Computed values

Q: What does rev-vdW-DF2 give for Ga2 S1 Se2 [No. 44]?
A: The theoretical density is 4.54 g/cm3 and the E_hull (compound itself excluded from the hull) is 7 meV atom⁻¹.

Q: What does isotropic Eliashberg theory in r2SCAN give for Ta5 W11 [No. 6]?
A: The isotropic Eliashberg Tc (r2SCAN) is 0.0 K.